MoAs2S in C2/m, #12 by r2SCAN meta-GGA (remark: metallic, and in good metals electrons carry most of the heat) => Pugh ratio (K/G) 1.64, longitudinal elastic wave velocity (v_l) 4.67 km s⁻¹, transverse speed of sound 2.71 km s⁻¹, average speed of sound 3.01 km s⁻¹, T_Debye 329 K, minimum phonon thermal conductivity 0.76 W m-1 K-1
CaAg2GaS4 in I-42m, #121 by r2SCAN meta-GGA (remark: metallic, and in good metals electrons carry most of the heat) => Pugh ratio (K/G) 2.91, longitudinal elastic wave velocity (v_l) 4.39 km s⁻¹, transverse speed of sound 2.13 km s⁻¹, average speed of sound 2.40 km s⁻¹, T_Debye 259 K, minimum phonon thermal conductivity 0.64 W m-1 K-1
Ba3AsP in P21/c by r2SCAN+rVV10 => Pugh ratio (K/G) 2.23, longitudinal elastic wave velocity (v_l) 3.23 km s⁻¹, transverse speed of sound 1.71 km s⁻¹, average speed of sound 1.91 km s⁻¹, T_Debye 171 K, minimum phonon thermal conductivity 0.33 W m-1 K-1
MgBeTe2 in I-42d by r2SCAN+rVV10 => Pugh ratio (K/G) 2.12, longitudinal elastic wave velocity (v_l) 4.25 km s⁻¹, transverse speed of sound 2.29 km s⁻¹, average speed of sound 2.55 km s⁻¹, T_Debye 252 K, minimum phonon thermal conductivity 0.54 W m-1 K-1
K2PbRh2O6 in C2/m, #12 by r2SCAN meta-GGA => Pugh ratio (K/G) 1.98, longitudinal elastic wave velocity (v_l) 4.92 km s⁻¹, transverse speed of sound 2.70 km s⁻¹, average speed of sound 3.01 km s⁻¹, T_Debye 366 K, minimum phonon thermal conductivity 0.96 W m-1 K-1
Sc4Ni2Ru in R-3m, #166 by r2SCAN meta-GGA (remark: metallic, and in good metals electrons carry most of the heat) => Pugh ratio (K/G) 2.11, longitudinal elastic wave velocity (v_l) 5.45 km s⁻¹, transverse speed of sound 2.93 km s⁻¹, average speed of sound 3.28 km s⁻¹, T_Debye 374 K, minimum phonon thermal conductivity 0.93 W m-1 K-1
Pt2AuB in R-3m by r2SCAN meta-GGA (remark: metallic, and in good metals electrons carry most of the heat) => Pugh ratio (K/G) 3.55, longitudinal elastic wave velocity (v_l) 3.94 km s⁻¹, transverse speed of sound 1.78 km s⁻¹, average speed of sound 2.01 km s⁻¹, T_Debye 246 K, minimum phonon thermal conductivity 0.70 W m-1 K-1
Sc3Ni8In in R3m, #160 by r2SCAN meta-GGA (remark: metallic, and in good metals electrons carry most of the heat) => Pugh ratio (K/G) 2.39, longitudinal elastic wave velocity (v_l) 5.76 km s⁻¹, transverse speed of sound 2.98 km s⁻¹, average speed of sound 3.34 km s⁻¹, T_Debye 419 K, minimum phonon thermal conductivity 1.2 W m-1 K-1
Pd2Cu2AgAu2 in C2/m, #12 by r2SCAN meta-GGA (remark: metallic, and in good metals electrons carry most of the heat) => Pugh ratio (K/G) 4.25, longitudinal elastic wave velocity (v_l) 3.92 km s⁻¹, transverse speed of sound 1.66 km s⁻¹, average speed of sound 1.88 km s⁻¹, T_Debye 226 K, minimum phonon thermal conductivity 0.66 W m-1 K-1
Ti3SbN in Cmcm, #63 by r2SCAN meta-GGA (remark: metallic, and in good metals electrons carry most of the heat) => Pugh ratio (K/G) 2.44, longitudinal elastic wave velocity (v_l) 6.13 km s⁻¹, transverse speed of sound 3.16 km s⁻¹, average speed of sound 3.54 km s⁻¹, T_Debye 429 K, minimum phonon thermal conductivity 1.1 W m-1 K-1
LaPtGa5 in P4/mmm by r2SCAN meta-GGA (remark: metallic, and in good metals electrons carry most of the heat) => Pugh ratio (K/G) 1.78, longitudinal elastic wave velocity (v_l) 4.26 km s⁻¹, transverse speed of sound 2.41 km s⁻¹, average speed of sound 2.68 km s⁻¹, T_Debye 295 K, minimum phonon thermal conductivity 0.69 W m-1 K-1
CrIrTe in Cmcm, #63 by r2SCAN+rVV10 (remark: metallic, and in good metals electrons carry most of the heat) => Pugh ratio (K/G) 1.26, longitudinal elastic wave velocity (v_l) 3.24 km s⁻¹, transverse speed of sound 2.01 km s⁻¹, average speed of sound 2.22 km s⁻¹, T_Debye 241 K, minimum phonon thermal conductivity 0.54 W m-1 K-1
Co2F5 in Cc by r2SCAN+U => Pugh ratio (K/G) 2.05, longitudinal elastic wave velocity (v_l) 4.82 km s⁻¹, transverse speed of sound 2.62 km s⁻¹, average speed of sound 2.92 km s⁻¹, T_Debye 384 K, minimum phonon thermal conductivity 1.1 W m-1 K-1
Cs2KSmCl6 in Fm-3m, #225 by r2SCAN+rVV10 => Pugh ratio (K/G) 2.33, longitudinal elastic wave velocity (v_l) 3.18 km s⁻¹, transverse speed of sound 1.66 km s⁻¹, average speed of sound 1.86 km s⁻¹, T_Debye 169 K, minimum phonon thermal conductivity 0.34 W m-1 K-1
Ca5MgAu6 in Immm by r2SCAN meta-GGA (remark: metallic, and in good metals electrons carry most of the heat) => Pugh ratio (K/G) 3.30, longitudinal elastic wave velocity (v_l) 3.07 km s⁻¹, transverse speed of sound 1.43 km s⁻¹, average speed of sound 1.61 km s⁻¹, T_Debye 169 K, minimum phonon thermal conductivity 0.41 W m-1 K-1
HfTiSn in P-62m by r2SCAN meta-GGA (remark: metallic, and in good metals electrons carry most of the heat) => Pugh ratio (K/G) 2.18, longitudinal elastic wave velocity (v_l) 4.60 km s⁻¹, transverse speed of sound 2.45 km s⁻¹, average speed of sound 2.74 km s⁻¹, T_Debye 299 K, minimum phonon thermal conductivity 0.71 W m-1 K-1